TM run on orthorhombic Mo2TaTi (Cmcm, No. 63) finished: electronic DOS in a window of about ±0.2 eV centered on the Fermi energy = 1.290 states/eV per atom
DFT-r2SCAN run on tetragonal ZnCuPt2 (I4/mmm, No. 139) finished: electronic DOS in a window of about ±0.2 eV centered on the Fermi energy = 0.337 states/eV per atom, average Fermi velocity = 8.380 10⁵ m/s
DFT-PBEsol run on trigonal Pt2RhRu3 (11-20) surface (P3m1, No. 156), 8.1 Å thick film finished: electronic DOS in a window of about ±0.2 eV centered on the Fermi energy = 1.520 states/eV per atom
DFT-PBEsol run on monoclinic Ti2Te3 (C2/m, No. 12) finished: electronic DOS in a window of about ±0.2 eV centered on the Fermi energy = 0.782 states/eV per atom
DFT-r2SCAN run on InZr2N, (11-20)-oriented film, thickness: approx. 10 Å, indexing: ordered cell, substitution: Ga for outermost In finished: electronic DOS in a window of about ±0.2 eV centered on the Fermi energy = 0.453 states/eV per atom
DFT-HSE06 run on tetragonal AgAuHf (1 0 0) surface (P4/nmm, No. 129), 10.3 Å thick film (remark: doubtful) finished: electronic DOS in a window of about ±0.2 eV centered on the Fermi energy = 0.384 states/eV per atom
r2SCAN+SOC run on monoclinic InNiCoSb (P2_1, No. 4) finished: electronic DOS in a window of about ±0.2 eV centered on the Fermi energy = 0.557 states/eV per atom
r2SCAN+SOC run on trigonal Ga2Zn2MgBa (11-20) surface (P-3m1, No. 164), 8.8 Å thick film finished: electronic DOS in a window of about ±0.2 eV centered on the Fermi energy = 0.502 states/eV per atom
DFT (LDA) run on tetragonal RuWTaTi (P4mm, No. 99) finished: electronic DOS in a window of about ±0.2 eV centered on the Fermi energy = 0.633 states/eV per atom, average Fermi velocity = 4.444 10⁵ m/s
rVV10 run on monoclinic PtVS2Se2 (C2/m, No. 12), freestanding sheet, 2-layer-thick film finished: electronic DOS in a window of about ±0.2 eV centered on the Fermi energy = 0.361 states/eV per atom, spin polarization near the Fermi level = 48.68 %, highest spin magnetic moment among all atomic sites = 1.067 μB
SCAN+rVV10 run on TiMo3 (Fm-3m), (110) surface, 6.6 Å film finished: electronic DOS in a window of about ±0.2 eV centered on the Fermi energy = 1.113 states/eV per atom
DFT-PBEsol run on cubic SnInAg (1 1 0) surface (F-43m, No. 216), 11.7 Å thick film finished: electronic DOS in a window of about ±0.2 eV centered on the Fermi energy = 0.484 states/eV per atom